Calculated properties

formula	case	functional	remark	intrinsic-atomic-orbital (IAO) charge of O (ground state) [e]
HfSiO4/Si(001)	O atom (bonded to 2 Si at 1.67 to 1.68 Å with an angle of 139°; 1.7 Å from the defect's centre; at the interface) at a Si dangling bond (backed by two Si and one O) (charge 0; spin moment 1 μB; 0.7 Å into the Si from the interface) in a stack	hybrid DFT (HSE06)	one small model of the interface	-0.89
SiO2/Si(110)	O atom (bonded to 2 Si at 1.62 to 1.68 Å with an angle of 140°; 2.7 Å from the defect's centre; 0.3 Å into the Si from the interface) at a Si vacancy (charge -2; 2.9 Å into the Si from the interface) in a stack	hybrid DFT (HSE06)	one small model of the interface	-0.90
SiO2 on GaN(1-100)	O atom (bonded to 1 H at 0.97 Å, 1 Si at 1.67 Å and 1 Ga at 2.05 Å; bonded to the added H; 1.0 Å into the amorphous SiO2 from the interface) at an N vacancy with added 2 H (charge +3; 0.3 Å into the amorphous SiO2 from the interface) in a stack	hybrid DFT (HSE06)	one small model of the interface; atoms move off their sites; the passivant doesn't stay bonded at the defect; a lower structure may be missing	-0.73
amorphous HfO2 on monolayer WSe2	O atom (bonded to 2 Hf at 1.93 to 1.98 Å with an angle of 109°; 3.0 Å from the defect's centre; 1.2 Å into the amorphous HfO2 from the interface) at an O dangling bond (backed by one Hf) with Cl in place of the O (charge 0; 1.2 Å into the amorphous HfO2 from the interface) in a stack	HSE06 on HSE06+D3(BJ) geometries	one small model of the interface	-0.74
amorphous HfO2 on amorphous InGa3Zn2O8	O atom (bonded to 1 O at 1.29 Å and 1 In at 2.21 Å with an angle of 121°; 2.9 Å from the defect's centre; 2.0 Å into the amorphous InGa3Zn2O8 from the interface) at a Ga vacancy with added 3 H (charge +3; spin moment 1 μB; 2.4 Å into the amorphous InGa3Zn2O8 from the interface) in a stack	hybrid DFT (HSE06)	one small model of the interface; includes a wider rearrangement of the stack; an unsure alignment; atoms move off their sites	-0.21
SiO2 on the polar faces of 4H-SiC	O atom (bonded to 2 Si at 1.61 to 1.63 Å with an angle of 137°; 4.7 Å from the defect's centre; 5.3 Å into the amorphous SiO2 from the interface at the C face (000-1) of 4H-SiC) at an O vacancy (charge 0; 2.5 Å into the amorphous SiO2 from the interface at the C face (000-1) of 4H-SiC) in a stack	hybrid DFT (HSE06)	one small model of the interface	-0.92
Si2N2O on Si(001)	O atom (bonded to 2 Si at 1.61 to 1.62 Å with an angle of 130°; 3.0 Å from the defect's centre; 1.8 Å into the amorphous Si2N2O from the interface) at a Si dangling bond (backed by three Si) with added F (charge 0; 0.3 Å into the Si from the interface) in a stack	hybrid DFT (HSE06)	one small model of the interface	-0.91
amorphous Al2O3 with an amorphous HfO2 overlayer	O atom (bonded to 4 Hf at 2.13 to 2.30 Å; 3.4 Å from the defect's centre; 1.4 Å into the amorphous HfO2 from the interface) at interstitial H (charge +1; 1.9 Å into the amorphous HfO2 from the interface) in a stack	hybrid DFT (HSE06)	one small model of the interface; includes a wider rearrangement of the stack	-0.79